We ran HSE06 on r²SCAN geometries on an O atom (neighbours In at 2.19 Å (which has 5 O), In at 2.21 Å (5 O), In at 2.23 Å (5 O), In at 2.32 Å (6 O); 2.64 Å from the defect) at an O vacancy (charge +1; the missing O was bonded to 2 In and 1 Zn; nearest metals Zn at 1.9 Å, In at 2.0 Å, In at 2.0 Å, Ga at 3.3 Å and Zn at 3.6 Å) in amorphous InGaZnO4 quenched at 3 K/ps (remark: not checked against measurements; a learned potential made the glass; this form is never the stable one in HSE06) and found that its A_iso(¹⁷O) is -116 MHz, its principal ¹⁷O hyperfine coupling constant of smallest magnitude is -101 MHz, its principal ¹⁷O HFCC (middle in magnitude) is -102 MHz and its principal value of A(¹⁷O) with the largest magnitude is -145 MHz.
When an O atom (neighbours Ga at 1.86 Å (which has 3 O), Ga at 1.97 Å (5 O), In at 2.13 Å (5 O); 2.78 Å from the defect) at an O vacancy (charge +1; the missing O was bonded to 2 Ga and 1 Zn; nearest metals Zn at 1.8 Å, Ga at 1.8 Å, Ga at 2.9 Å, Ga at 3.2 Å and Ga at 3.2 Å) in amorphous mixed oxide of indium, gallium and zinc in the atomic proportions 1:2:1 is calculated with LAK on r²SCAN geometries (remark: not checked against measurements; a learned potential made the glass; this form is never the stable one in HSE06), the A_iso(¹⁷O) is -37.0 MHz, the principal ¹⁷O hyperfine coupling constant of smallest magnitude is -28.6 MHz, the principal ¹⁷O HFCC (middle in magnitude) is -28.7 MHz and the principal value of A(¹⁷O) with the largest magnitude is -53.7 MHz.
We ran HSE06 on r²SCAN geometries on an O atom (neighbours Zn at 1.92 Å (which has 3 O), Zn at 1.97 Å (4 O), Zn at 2.13 Å (4 O), Zn at 2.18 Å (5 O); 2.4 Å from the defect) at an O vacancy (charge +1; the missing O was bonded to 1 Ga and 2 Zn; nearest metals Ga at 1.8 Å, Zn at 1.8 Å, Zn at 1.8 Å, Zn at 3.1 Å and Zn at 3.4 Å) in amorphous Ga-Zn oxide (Ga:Zn = 1:5) (remark: not checked against measurements; a learned potential made the glass; this form is never the stable one in HSE06) and found that its A_iso(¹⁷O) is -47.0 MHz, its principal ¹⁷O hyperfine coupling constant of smallest magnitude is -37.1 MHz, its principal ¹⁷O HFCC (middle in magnitude) is -37.2 MHz and its principal value of A(¹⁷O) with the largest magnitude is -66.5 MHz.
When an O atom (neighbours Zn at 1.94 Å (which has 4 O), Ga at 1.96 Å (5 O), Ga at 2.06 Å (4 O), Zn at 2.16 Å (4 O); 3.0 Å from the defect) at an O vacancy holding two H (charge +1; as one H on metal and a hydroxyl; the missing O was bonded to 3 Ga; nearest metals Ga at 1.8 Å, Ga at 1.9 Å, Ga at 2.3 Å, Zn at 2.8 Å and Ga at 3.0 Å) in amorphous gallium-zinc oxide (5:1 Ga:Zn) is calculated with HSE06 on r²SCAN geometries (remark: not checked against measurements; a learned potential made the glass; this form is never the stable one in HSE06), the A_iso(¹⁷O) is -86.0 MHz, the principal ¹⁷O hyperfine coupling constant of smallest magnitude is -72.0 MHz, the principal ¹⁷O HFCC (middle in magnitude) is -73.0 MHz and the principal value of A(¹⁷O) with the largest magnitude is -113 MHz.
When an O atom (neighbours Ga at 1.84 Å (which has 4 O), In at 2.10 Å (5 O), Zn at 2.13 Å (4 O); 2.56 Å from the defect) at interstitial H (charge 0; as H on metal; nearest metals Zn at 1.9 Å, Zn at 2.5 Å, Ga at 2.5 Å, Zn at 2.7 Å and Ga at 3.0 Å) in amorphous mixed oxide of indium, gallium and zinc in the atomic proportions 1:3:2 is calculated with LAK on r²SCAN geometries (remark: a learned potential made the glass; the structure isn't a minimum in HSE06; this form is never the stable one in HSE06), the A_iso(¹⁷O) is -31.3 MHz, the principal ¹⁷O hyperfine coupling constant of smallest magnitude is -19.7 MHz, the principal ¹⁷O HFCC (middle in magnitude) is -19.8 MHz and the principal value of A(¹⁷O) with the largest magnitude is -54.4 MHz.
We ran r²SCAN on an O atom (neighbours Ga at 1.84 Å (which has 4 O), Ga at 1.84 Å (4 O), Zn at 1.96 Å (3 O); 3.66 Å from the defect) at an O vacancy holding one H (charge 0; as H on metal; the missing O was bonded to 4 Zn; nearest metals Zn at 2.0 Å, Zn at 2.0 Å, Zn at 2.0 Å, Zn at 2.2 Å and Zn at 3.2 Å) in amorphous mixed oxide of indium, gallium and zinc in the atomic proportions 1:3:6 (remark: not checked against measurements; a learned potential made the glass; it may ionize in a larger cell; this form is never the stable one in HSE06) and found that its A_iso(¹⁷O) is -48.2 MHz, its principal ¹⁷O hyperfine coupling constant of smallest magnitude is -41.5 MHz, its principal ¹⁷O HFCC (middle in magnitude) is -41.5 MHz and its principal value of A(¹⁷O) with the largest magnitude is -61.7 MHz.
When an O atom (neighbours Ga at 1.83 Å (which has 3 O), In at 2.14 Å (5 O), In at 2.21 Å (6 O); 2.89 Å from the defect) at an O vacancy (charge +1; the missing O was bonded to 3 Ga; nearest metals Ga at 1.9 Å, Ga at 2.1 Å, Ga at 2.3 Å, Ga at 3.3 Å and In at 3.4 Å) in amorphous indium-gallium oxide (1:1 In:Ga) is calculated with HSE06 on r²SCAN geometries (remark: not checked against measurements; a learned potential made the glass; the structure isn't a minimum in HSE06; it may ionize in a larger cell; this form is never the stable one in HSE06), the A_iso(¹⁷O) is -50.4 MHz, the principal ¹⁷O hyperfine coupling constant of smallest magnitude is -41.8 MHz, the principal ¹⁷O HFCC (middle in magnitude) is -42.5 MHz and the principal value of A(¹⁷O) with the largest magnitude is -66.9 MHz.
When an O atom (neighbours Ga at 1.89 Å (which has 3 O), In at 2.15 Å (5 O), In at 2.15 Å (5 O), Ga at 2.25 Å (5 O); 2.53 Å from the defect) at an O vacancy (charge +1; the missing O was bonded to 1 In and 2 Ga; nearest metals Ga at 1.7 Å, In at 2.2 Å, Ga at 2.7 Å, In at 3.4 Å and Ga at 3.4 Å) in amorphous In-Ga-Zn oxide (In:Ga:Zn = 1:4:1) is calculated with HSE06 on r²SCAN geometries (remark: not checked against measurements; a learned potential made the glass; this form is never the stable one in HSE06), the A_iso(¹⁷O) is -96.0 MHz, the principal ¹⁷O hyperfine coupling constant of smallest magnitude is -83.0 MHz, the principal ¹⁷O HFCC (middle in magnitude) is -84.0 MHz and the principal value of A(¹⁷O) with the largest magnitude is -122 MHz.